Simulation summary

When the band of the O-H stretch of OH bonded to Zn (one mode per cell) at the reacting site before the step Zn-O-H* + HfCl4 → Zn-O-HfCl3* + HCl (earlier: ZnMe2 binds at O-H and loses Me as CH4, then H2O replaces the grafted group's Me with OH, releasing CH4) on α-cristobalite SiO<sub>2</sub>(101) with a single-silanol density of 4.9 nm⁻² (computational cell 1.6 nm² in area) is calculated with r2SCAN+rVV10, the mean length of the bonds involved in the stretch is 0.960 angstrom and the Cartesian harmonic force constant k coupling the two atoms along their bond is 50.6 eV/Å².
When the band of the C-H stretch of CH2 bonded to Al and C (the higher in wavenumber of 2 such; one mode per cell) at the reacting site after the step O-H* + AlEt3 → O-AlEt2* + C2H6 on hydroxyl-terminated monoclinic HfO<sub>2</sub>(-111) with 2.3 terminal and 2.3 bridged OH per nm² (computational cell 1.3 nm² in area) is calculated with PBEsol (remark: the product may have lower forms), the mean length of the bonds involved in the stretch is 1.110 angstrom.